Formula	Symmetry	Case	Theory	Remark	Result
amorphous Si3N4 with 4.3 NH2 and 4.3 NH per nm²	-	reaction CF3COOH → C2O2F3* + H*, 1.16 nm² cell	r2SCAN+rVV10	its edge-sharing tetrahedra may be unusually reactive; one patch of a glass that a learned potential made; the slab has a lower form	final-state (FS) bond length of the new H–N bond 1.07 angstrom
Ag	Fm3̄m	(111) coherent twin boundary, stretched by 3% perpendicular to the plane, with the work term for that constant stress included	r2SCAN	rough	normal displacement across the fault (positive for expansion) 0.01 angstrom
alpha-TeO₂	-	substitutional Si impurity at the Te site (Si_Te)	r2SCAN with HSE06 band edges	-	no-phonon line energy for hole trapping by the defect in charge state -2 3.03 eV; dFC (hole capture, initial charge state -2) 1.02 eV; average vibrational quantum for hole capture by a center of charge -2 41 meV; ΔEb (classical, nonradiative hole capture, q = -2) 0.98 eV; emission FWHM at 300 K for hole capture in charge state -2 0.59 eV
dhcp La	P6₃/mmc	relaxed using the r2SCAN functional	LAK + Boltzmann transport with a constant mean free path	the same calculation in r2SCAN missed its lab check; the structure isn't fully relaxed; the lattice has imaginary phonons at 295 K in one or more functionals	ordinary low-field Hall coefficient RH for B ∥ a at 295 K (negative for electrons) -2.06 ×10⁻¹⁰ m³/C; 295 K low-field ordinary Hall coefficient (B along c, electrons negative, holes positive) -3.72 ×10⁻¹⁰ m³/C; ordinary ⟨RH⟩ (295 K, B → 0, orientation average) -2.61 ×10⁻¹⁰ m³/C
adsorbate-free Mo(110)	-	surface Mo atom (bonded to H and 10 Mo, and to Si of the adsorbate; 0.1 Å above the adsorbate-free surface's top heavy atom; one of 6 alike) beside intact adsorbed trisilylamine, surface coverage 0.89 nm⁻²	r2SCAN ΔSCF on r2SCAN+rVV10 geometries	its lab check passed, but had no case like this; partly dissociated, with a bond stretched by over 18%; at best metastable, as a reacted form is lower	Mo 3d5/2 binding energy (referenced to the Fermi level, calibrated to one measured line) 227.69 eV; Mo 3d5/2 binding energy shift relative to the substrate peak -0.20 eV; initial-state component of the Mo 3d5/2 binding energy shift with respect to the substrate line -0.15 eV; ΔBE_final(Mo 3d5/2) vs. substrate peak -0.05 eV
beta-LiPb	Pm-3m	r2SCAN structure	PBEsol + Boltzmann transport with a constant mean free path	the same calculation in r2SCAN missed its lab check; the lattice has imaginary phonons at 295 K in one or more functionals	effective carrier density derived from the magnitude of the averaged Hall coefficient at 295 K 39.8 ×10²² cm⁻³; Hall mobility μH at 295 K per nanometer of mean free path 0.185 cm² V⁻¹ s⁻¹
cubic BN	-	Zn in an interstitial position (Znᵢ), in the most stable geometry along its diffusion pathway	PBEsol	a rival form or path lies close; not checked against measurements	relaxation volume in charge state +2 with the Fermi level at the valence band maximum 15.7 Å³; relaxation volume ΔV_rel of the +2 charge state, Fermi energy at the conduction band edge 16.6 Å³
gas-phase reaction ZnCl(NH₂)⁻ → Zn(NH₂)⁻ + Cl	-	-	ωB97M-V//ωB97X-D3(BJ)	not checked against measurements	dissociation energy at 0 K 3.81 eV
gas-phase protolysis Rh(C2H4)2Cp + CH3OH → Rh(C2H4)2(CH3O) + CpH	-	-	transition-state theory with Eckart tunneling on ωB97M-V//ωB97X-D3(BJ)	this method missed its lab check on rates	log₁₀ of the rate coefficient in cm³ molecule⁻¹ s⁻¹ at 100 °C in the high-pressure limit -33.7; log₁₀ of the rate coefficient in cm³ molecule⁻¹ s⁻¹ at 200 °C in the high-pressure limit -29.8; log₁₀ of the rate coefficient in cm³ molecule⁻¹ s⁻¹ at 300 °C in the high-pressure limit -27.2; log₁₀ of the rate coefficient in cm³ molecule⁻¹ s⁻¹ at 400 °C in the high-pressure limit -25.4
gaseous AlH(NMe3)	-	name: hydrido(trimethylamine)aluminium	binary-encounter-Bethe (BEB) theory on Hartree-Fock orbitals with an ωB97M-V threshold	not checked against measurements	total ionization cross section at an incident electron energy of 50 eV 14.5 Å²; total ionization cross section at an incident electron energy of 70 eV 14.8 Å²; total ionization cross section at an incident electron energy of 100 eV 14.0 Å²; total ionization cross section at an incident electron energy of 200 eV 10.7 Å²; total ionization cross section at an incident electron energy of 500 eV 6.09 Å²; total ionization cross section at an incident electron energy of 1000 eV 3.65 Å²
H-terminated Si(001)-(2×1) under −3.0% in-plane strain	-	reaction H* + H* → H2(g) (recombinative desorption; both atoms leave one Si atom) with both atoms from the first of two neighbouring top atoms that aren't dimerised (SiH-H and SiH-H), periodic surface cell, 2.22 nm²	rev-vdW-DF2//r2SCAN+rVV10	r2SCAN+rVV10 missed its lab check on barriers	activation energy Ea 1.80 eV; energy barrier of the reverse surface reaction, from adsorbed products 0.45 eV; energetic span δE, max(Ej − Ei) with state j after state i, desorption included 1.84 eV
gas-phase ion-pair dissociation e⁻ + GeFI → GeI⁺ + F⁻ + e⁻	-	-	CCSD(T)//ωB97X-D3(BJ)	not checked against measurements	thermodynamic threshold (T = 0 K) 9.10 eV
removal of OH from gaseous Pb(OH)₂ to leave Pb(OH)	-	-	B2GP-PLYP-D3(BJ)//ωB97X-D3(BJ)	not checked against measurements	bond dissociation energy at 0 K 3.40 eV
the first intermediate in the aqueous cleavage of the Si-N bond of Si(NHSiH3)2F-NHSiH3 (a cluster model of silicon nitride) by water	-	3 further explicit waters, in pure water, associative path; at this point: adduct	B3LYP-D4/C-PCM	-	distance between the central Si and the leaving N 1.732 angstrom; silicon–oxygen distance in the new bond 1.932 angstrom; ∠(new ligand–central atom–leaving group) 88 °
gas-phase dissociative ionization e⁻ + Ga(SMe)3 → Ga(SMe)2⁺ + SMe + 2 e⁻	-	-	ωB97M-V//ωB97X-D3(BJ)	not checked against measurements	thermodynamic threshold (T = 0 K) 10.04 eV
gas-phase dissociative electron attachment e⁻ + TiCl3(acac) → TiCl2(acac)⁻ + Cl	-	acac: acetylacetonato	ωB97M-V//ωB97X-D3(BJ)	not checked against measurements; a ground state's spin is unsure; spin-contaminated	thermodynamic threshold (T = 0 K) 1.43 eV
gaseous Zr(nPr)4	-	-	PBE0-D3(BJ)	-	Zr-C bond length (central atom to ligand) 2.227 angstrom; intrinsic atomic orbital partial charge on the central zirconium 1.44 e; q_Bader(Zr), central atom 2.18 e
chlorine substituted for tungsten at the (114)[11̄0] symmetrical tilt grain boundary in C11b-structured WSi₂	-	Γ = 1/0.82 atoms/nm²	PBEsol	not checked against measurements	effect of solute on work of separation, per solute atom, Rice-Wang (positive = cohesion-enhancing, negative = embrittling), ground-state solute site on either fracture surface -4.69 eV
amorphous oxide with a metal composition of In:Ga:Zn = 1:2:1	-	13 O atoms (those within 4 Å of the defect) at an O vacancy (charge 0; the missing O was bonded to 1 In and 2 Ga; nearest metals In at 1.6 Å, Ga at 1.7 Å, Ga at 2.9 Å, In at 3.1 Å and Zn at 3.4 Å)	r2SCAN	not checked against measurements; a learned potential made the glass; includes a lasting rearrangement of the glass	mean initial-state ΔEB(O 1s) relative to the same atoms with no defect -0.19 eV
gas-phase dissociation SiMe2Br2⁺ → SiMe2Br + Br⁺	-	-	ωB97M-V//ωB97X-D3(BJ)	not checked against measurements	dissociation energy at 0 K 6.16 eV
gas-phase dissociation SnF4(SMe2) → SnF4 + Me2S	-	-	B2GP-PLYP-D3(BJ)//ωB97X-D3(BJ)	not checked against measurements	bond dissociation energy at 0 K 1.03 eV
CCCHO(ads) on Rh(211)	-	-	RPBE//rev-vdW-DF2	the same calculation in rev-vdW-DF2 missed its lab check	formation energy referenced to gas-phase CH₄, H₂O and H₂ 5.06 eV
free pair of neutral silicon and calcium atoms	-	lowest-lying state found, central collision (b = 0), energy in the centre-of-mass frame	scalar-relativistic CCSD(T)	not checked against measurements	closest-approach distance at 1000 eV 0.4328 angstrom; closest-approach distance at 3000 eV 0.2731 angstrom
HfO2	Pca21	N on O's site next to interstitial H, charge 0, at a 3-fold site of O, C1 symmetry, local vibrational mode: the highest of 3, mainly a stretch of N-H	r2SCAN	-	fractional contribution of the defect's hydrogen atom to the kinetic energy of the mode 0.94; fractional contribution of the defect's nitrogen atom to the kinetic energy of the mode 0.06